Computed values

Pb2Pd2SSe (No. 7), (2+2) SL; DFT (r2SCAN); average bond length from S to its 4 closest atoms: 2.552 Å; average bond length from Se to its 4 closest atoms: 2.623 Å
Ca2CdS2Se2Zn (No. 25), (1+1) SL; hybrid DFT (HSE06); average bond length from S to its 4 closest atoms: 2.603 Å
Au2Li2SSe (No. 38), (1+1) SL; hybrid DFT (HSE06); average bond length from S to its 4 closest atoms: 2.384 Å
Hg4SSe4TeZn2 (No. 8), (1+1) SL; DFT (r2SCAN); average bond length from S to its 4 closest atoms: 2.484 Å; average bond length from Te to its 4 closest atoms: 2.713 Å
CdSSe2 (No. 12); DFT (r2SCAN); average bond length from S to its 4 closest atoms: 2.540 Å
Cu4GeS6Ti (No. 8); DFT (r2SCAN); average bond length from S to its 4 closest atoms: 2.288 Å
Ru2P2SeS (P-1), 4 + 4 superlattice; hybrid DFT (HSE06); average bond length from S to its 4 closest atoms: 2.303 Å